LiBGeS4 [#82]
functional: PBEsol
formation energy from the elements: -0.64 eV/atom

Cd5STe4 [#12]
functional: r2SCAN
formation energy from the elements: -0.44 eV/atom

Ta2VSiC4 [P3m1]
functional: r²SCAN+rVV10
remark: doubtful: it includes the strain energy of another functional's geometry
formation energy from the elements: -0.07 eV/atom

CrAuTe2 [#8]
functional: MACE-MPA-0 (machine-learned potential)
remark: not the ground state
formation energy from the elements: -0.11 eV/atom

Hf4Ag3PdCu4 [Cmmm]
functional: r2SCAN
formation energy from the elements: -0.15 eV/atom

Ti3Nb3Ge4 [Amm2]
functional: BEEF-vdW
formation energy from the elements: -0.56 eV/atom

AuAlSe2 [R-3m]
functional: rev-vdW-DF2
formation energy from the elements: -0.49 eV/atom

CuBiBaS3 [#63]
functional: WC
remark: doubtful: it includes the strain energy of another functional's geometry
formation energy from the elements: -0.98 eV/atom